First-principles data

With r2SCAN+DMFT at 600 K with a fixed double counting, paramagnetic, we obtain for Ti6InSb (Amm2) (double counting: fixed, bands: r2scan, kelvin: 600) an energy gap from paramagnetic DMFT of 0.0 eV, a DMFT mass renormalization of 1.30, a Sommerfeld constant per formula unit calculated within DMFT of 21.0 mJ/(mol K²), a max. long-lived local moment mz (DMFT, PM phase) of 0.34 μ_B and a largest unscreened (instantaneous) local moment along one axis within DMFT of 1.67 μ_B. With r2SCAN+DMFT at 600 K with a fixed double counting, paramagnetic, we obtain for Fe7Ni5 (C2/m) (double counting: fixed, bands: r2scan, kelvin: 600) an energy gap from paramagnetic DMFT of 0.0 eV, a max. long-lived local moment mz (DMFT, PM phase) of 1.93 μ_B and a largest unscreened (instantaneous) local moment along one axis within DMFT of 2.43 μ_B. Calculations on Mn23C6 (Fm-3m) with r2SCAN+DMFT at 600 K with a fixed double counting, paramagnetic yield an energy gap from paramagnetic DMFT of 0.0 eV, a largest unscreened (instantaneous) local moment along one axis within DMFT of 2.80 μ_B and a max. long-lived local moment mz (DMFT, PM phase) of 2.17 μ_B. Calculations on Fe6CoGe (R3m) (double counting: fixed, bands: pbesol, kelvin: 600) with PBEsol+DMFT at 600 K with a fixed double counting, paramagnetic yield an energy gap from paramagnetic DMFT of 0.0 eV, a max. long-lived local moment mz (DMFT, PM phase) of 2.37 μ_B and a largest unscreened (instantaneous) local moment along one axis within DMFT of 2.64 μ_B. Calculations on Ti5Sn (Cmmm) with PBEsol+DMFT at 600 K with a fixed double counting, paramagnetic yield an energy gap from paramagnetic DMFT of 0.0 eV, a DMFT mass renormalization of 1.33, a Sommerfeld constant per formula unit calculated within DMFT of 18.8 mJ/(mol K²), a largest unscreened (instantaneous) local moment along one axis within DMFT of 1.73 μ_B and a max. long-lived local moment mz (DMFT, PM phase) of 0.54 μ_B. Calculations on full-Heusler Co2CrAl with r2SCAN+DMFT at 600 K with a fixed double counting, paramagnetic yield an energy gap from paramagnetic DMFT of 0.0 eV, a largest unscreened (instantaneous) local moment along one axis within DMFT of 2.68 μ_B and a max. long-lived local moment mz (DMFT, PM phase) of 1.98 μ_B. Measurements on it find a band gap of 0 eV (L2_1, metallic, no gap). With PBEsol+DMFT at 600 K, paramagnetic, we obtain for Sr2CoO4 (I4/mmm) (double counting: following, bands: pbesol, kelvin: 600) an energy gap from paramagnetic DMFT of 0.0 eV, a max. long-lived local moment mz (DMFT, PM phase) of 1.47 μ_B and a largest unscreened (instantaneous) local moment along one axis within DMFT of 1.911 μ_B. With PBEsol+DMFT at 600 K with a fixed double counting, paramagnetic, we obtain for ScNiP (Pnma) an energy gap from paramagnetic DMFT of 0.0 eV, a DMFT mass renormalization of 1.12, a Sommerfeld constant per formula unit calculated within DMFT of 0.4 mJ/(mol K²), a largest unscreened (instantaneous) local moment along one axis within DMFT of 0.98 μ_B and a max. long-lived local moment mz (DMFT, PM phase) of 0.00 μ_B.